Simulation summary

Tl2InUS4 (P2/m) | r2SCAN+rVV10 | ΔH_f -0.98 eV/atom